formula & space group & method & superconducting T$_{c}$ within the isotropic approximation to Eliashberg theory [K] \\
\hline
Sn$_{6}$InNa & Fm$\bar{3}$m & isotropic Eliashberg theory in PBEsol & 7.3 \\